{"compound": "ZrSi2O6", "space_group": "C2/m", "method": "DFT (PBEsol)", "remark": "doubtful", "hole effective mass (harmonic mean over directions) [mₑ]": 1.390}
{"compound": "MgLi2SiTe4", "space_group": "I-42m", "system": "-2% uniaxial strain along [100]", "method": "r2SCAN meta-GGA", "volume per atom [Å3/atom]": 30.3}
{"compound": "Ga3AlBAs5", "space_group": "R3m, rhombohedral", "method": "DFT (PBEsol)", "remark": "without LO-TO splitting", "highest-frequency Γ mode without LO–TO splitting [cm-1]": 606}
{"compound": "IrPS", "space_group": "P213", "method": "PBE0", "calculated direct band gap [eV]": 4.206}
{"compound": "ZrVC", "space_group": "P2_1/m, monoclinic", "system": "same cell size and shape as NbVC", "method": "DFT (PBEsol)", "density of states within about 0.2 eV of the Fermi energy [states/eV per atom]": 0.763, "unscreened plasma energy averaged over polarisation directions [eV]": 3.856, "mean ρ_0 × λ over crystal directions [10⁻¹⁶ Ω m²]": 10.84}
{"compound": "Ta5V", "space_group": "Cmmm, orthorhombic", "system": "under biaxial strain of +2.25% in the (010) plane", "method": "HSE06 hybrid DFT", "lowest zone-center optical phonon frequency (negative if imaginary) [cm-1]": 69.27}
{"compound": "ordered CuBS0.5Te0.5Se", "space_group": "C2, monoclinic", "method": "WC", "remark": "doubtful: it includes the strain energy of another functional's geometry", "formation energy from the elements [eV/atom]": -0.09}
{"compound": "CaMg5P4", "space_group": "P-3m1, trigonal", "system": "under biaxial strain of +2.4% in the (0001) plane", "method": "PBEsol+D3", "energy difference ΔE with respect to the unstrained lattice [meV atom⁻¹]": 10.41, "average in-plane normal stress (+ tensile, − compressive) [GPa]": 3.265}
{"compound": "BaAg4Sb2", "space_group": "R-3m, rhombohedral", "method": "DFT (PBEsol)", "remark": "without LO-TO splitting", "highest-frequency Γ mode without LO–TO splitting [cm-1]": 147}
{"compound": "In2SSe2", "space_group": "Cm, monoclinic", "method": "DFT-LDA", "volume per atom [Å3/atom]": 26.3}
{"compound": "Ti2NbSn", "space_group": "Ama2, orthorhombic", "system": "same cell size and shape as Ti2VSn", "method": "HSE06 hybrid DFT", "remark": "doubtful: the average over energy may be far from the value at the Fermi level itself, and can even change the other way", "density of states within about 0.2 eV of the Fermi energy [states/eV per atom]": 0.970}
{"compound": "NaAuS2", "space_group": "C2/m, monoclinic", "method": "PET-OMAD-S (machine-learned potential)", "bulk modulus B [GPa]": 32}